* interstitial B at the Si-terminated NiSi2(111)/Ta-terminated WC-type TaN(0001) coincidence interface, solute coverage 1 atom per 0.88 nm², 7:12 coincidence cell, 10.9° rotation, TaN strained -1% and -1%: DFT-PBEsol (remark: not checked against measurements; an idealized interface, with no sites tried inside the TaN) segregation energy from an interstitial site in bulk NiSi2 (negative if bound) (most stable site) -3.41 eV